Computed values

formula	system	functional	remark	He–host binding energy for a single guest atom [eV]	volume occupied by a single inserted He atom [Å3]
spinel CdRh₂O₄	interstitial He	r²SCAN	in a cell of 14 atoms	-0.97	2.0